Computed values

With PBEsol, we obtain for the band of the O-H stretch of hydrogen-bonded OH bonded to Si (one mode per cell) at the reacting site after the step O-SiMe3* + InMe3 → O-InMe2* + SiMe4 (earlier: SiMe3(NMe2) binds at O-H and loses NMe2 as HNMe2) on low-cristobalite SiO2(101) (single-silanol coverage: 4.9 nm⁻²) (1.6 nm² cell) (remark: not checked against measurements; another conformer than in r2SCAN+rVV10; the product may have lower forms) an out-of-plane IR intensity per cell of 7.7 km/mol.